DFT results

With GGA-PBEsol, we obtain for diffusion of the interstitial Cu along the (10-12) twin boundary in WC-type TaN (remark: not checked against measurements) a segregation energy from the same defect in bulk TaN (negative if bound) of -5.06 eV.